Calculated properties

When Sr3HfTi2O9 (P4/mmm, tetragonal) (external pressure of 8 GPa) is calculated with PBE, the lattice parameter a is 3.968 Å, the lattice parameter c is 11.80 Å, the ρ_calc is 6.085 g/cc, the mean NN distance is 2.111 Å, the min. O–1NN distance is 1.906 Å and the distance from oxygen to the furthest atom in its first coordination sphere is 2.075 Å.

We ran PBEsol on a sheet of MnZrPTe2 and found that its calculated band gap Eg is 0.0 eV.

We ran HSE06 on Ga3P2As (I-4m2) and found that its calculated smallest direct gap is 1.996 eV.

When Li3MoF6 (Fm-3m) (at 15 GPa) is calculated with PBEsol, the total magnetic moment per atom is 0.3 μ_B/atom.